Calculated properties

Compound & Functional & Result \\
\hline
scheelite CaWO$_4$(001) covered by body-centered tetragonal In(110), coincidence cell 2 & r2SCAN+rVV10 & d$_{min}$ (film–substrate) 2.70 angstrom; interface dipole barrier 0.204 eV \\
orthorhombic LaGaO$_3$(100) covered by orthorhombic SrRuO$_3$(100) & r2SCAN+rVV10 & d$_{min}$ (film–substrate) 1.98 angstrom; interface dipole barrier 0.298 eV \\
hexagonal BeO(11$\bar{2}$0) covered by rhombohedral NiS(10$\bar{1}$1) & r2SCAN+rVV10 & d$_{min}$ (film–substrate) 2.06 angstrom; interface dipole barrier 0.324 eV \\
tetragonal LaOCl(001) covered by L21 Co$_2$FeAl(100) & r2SCAN+rVV10 & d$_{min}$ (film–substrate) 2.39 angstrom; interface dipole barrier 0.214 eV \\
cubic CuI(110) covered by fcc Ag(100) & r2SCAN+rVV10 & d$_{min}$ (film–substrate) 2.63 angstrom; interface dipole barrier -0.191 eV \\
Ag(111)/LiCoO₂(0001) junction & r2SCAN+rVV10 & d$_{min}$ (film–substrate) 2.81 angstrom; interface dipole barrier 2.32 eV \\
P-3m1 PtSe2(0001) on Pmc21 InGaN2(010) [wurtzite (10-10)] & r2SCAN+rVV10 & d$_{min}$ (film–substrate) 2.67 angstrom; interface dipole barrier 0.132 eV \\
rhombohedral InF$_3$(01$\bar{1}$2) covered by tetragonal ZrH$_2$(101) & r2SCAN+rVV10 & d$_{min}$ (film–substrate) 2.13 angstrom; interface dipole barrier -0.315 eV \\
cubic Si(100) covered by tetragonal Ga$_2$AsP(100) [zincblende (110)], coincidence cell 3 & r2SCAN+rVV10 & d$_{min}$ (film–substrate) 2.34 angstrom \\
antifluorite Na$_2$Te(110) covered by hexagonal NbN(10$\bar{1}$0) & r2SCAN+rVV10 & d$_{min}$ (film–substrate) 2.13 angstrom; interface dipole barrier 2.15 eV \\
hexagonal GaN(11$\bar{2}$0) covered by hexagonal ScB$_2$(11$\bar{2}$0) & r2SCAN+rVV10 & d$_{min}$ (film–substrate) 1.55 angstrom; interface dipole barrier 0.0728 eV \\
Cmcm NbB(010) on F-43m BN(110), fit 2 & r2SCAN+rVV10 & d$_{min}$ (film–substrate) 2.12 angstrom; interface dipole barrier -1.12 eV \\
P6/mmm HfB2(10-11) on F-43m AlP(110) & r2SCAN+rVV10 & d$_{min}$ (film–substrate) 1.97 angstrom; interface dipole barrier -0.209 eV \\
zinc-blende AlSb(100) covered by cubic Fe(100), coincidence cell 2 & r2SCAN+rVV10 & d$_{min}$ (film–substrate) 2.42 angstrom; interface dipole barrier -0.952 eV \\
cubic CaO(100) covered by cubic YSb(100), coincidence cell 2 & r2SCAN+rVV10 & d$_{min}$ (film–substrate) 2.17 angstrom; interface dipole barrier 1.87 eV \\
monoclinic ZrO$_2$(110) covered by fcc Au(100) & r2SCAN+rVV10 & d$_{min}$ (film–substrate) 2.37 angstrom; interface dipole barrier 0.943 eV \\
hexagonal CdS(11$\bar{2}$0) covered by cubic Ta$_3$Al$_2$C(100) & r2SCAN+rVV10 & d$_{min}$ (film–substrate) 2.39 angstrom; interface dipole barrier -0.563 eV \\
P63/mmc Co(0001) on R-3m CdCl2(0001) & r2SCAN+rVV10 & d$_{min}$ (film–substrate) 2.67 angstrom; interface dipole barrier 0.820 eV \\
rhombohedral LaAlO$_3$(01$\bar{1}$2) covered by cubic BaF$_2$(111), coincidence cell 3 & r2SCAN+rVV10 & d$_{min}$ (film–substrate) 2.08 angstrom \\
Fm-3m HfO2(110) on Fd-3m Si(100) & r2SCAN+rVV10 & d$_{min}$ (film–substrate) 1.70 angstrom; interface dipole barrier -2.28 eV \\
cubic NaCl(100) covered by hexagonal AuSn(10$\bar{1}$0) & r2SCAN+rVV10 & d$_{min}$ (film–substrate) 3.23 angstrom; interface dipole barrier 0.526 eV \\
trigonal SiO$_2$(10$\bar{1}$0) covered by monoclinic Pb$_2$O$_3$(10$\bar{2}$) & r2SCAN+rVV10 & d$_{min}$ (film–substrate) 1.63 angstrom \\
cubic GaP(110) covered by tetragonal CuAl$_2$(211), coincidence cell 2 & r2SCAN+rVV10 & d$_{min}$ (film–substrate) 2.34 angstrom; interface dipole barrier -0.573 eV \\
P42/mnm RuO2(101) on R-3c LaAlO3(0001), fit 4 & r2SCAN+rVV10 & d$_{min}$ (film–substrate) 2.04 angstrom; interface dipole barrier 1.88 eV \\